DFT results

CoNi3Cu2Sn2 (space group Pm) by PBEsol → lattice constant a 4.607 Å, lattice constant b 4.222 Å, lattice constant c 5.248 Å, density 9.752 g/cm³, mean distance to the nearest neighbour 2.551 Å, β of the conventional cell 90.39 °
InGaSe2Te (space group R3m) by PBE+D3(BJ) → lattice constant a 3.974 Å, lattice constant c 26.98 Å, density 6.347 g/cm³, mean distance to the nearest neighbour 2.726 Å
ordered Na0.8Li0.2H (space group I4/mmm) by PET-MAD-S 1.6 (machine-learned potential) → lowest optical phonon at the zone centre (negative if imaginary) -212.2 cm⁻¹
NiCu2Al (space group P2/m), +1% biaxial strain in the (001) plane, other dimensions held by PBE (remark: doubtful) → mean in-plane stress, positive in tension 3.539 GPa